Calculated properties

According to vdW-DF3-opt2, Sn replacing Pb in Pb$_{2}$AlNbO$_{6}$ (Fm$\bar{3}$m, No. 225) (1 of 8 replaced) has a theoretical largest spacing between adjacent energy levels near the Fermi level of 2.124 eV and a theoretical E$_{LUMO}$ − E$_{HOMO}$ of 2.124 eV.